Computed values

compound; space group; case; functional; remark; WF [eV]
Ti2TaSiC4; No. 156; (11-20)-oriented surface, 8.2 Å thick layer; MGGAC; -; 3.56
Sn7Au2Ni4; No. 12; (001)-oriented surface, 8.2 Å thick layer; optPBE-vdW; -; 4.78
Al4Ag5; No. 139; (100)-oriented surface, 8.7 Å thick layer; DFT-r2SCAN; doubtful; 4.27
CoMnGe; No. 62; (001)-oriented surface, 3.5 Å thick layer; DFT-r2SCAN; doubtful; 4.22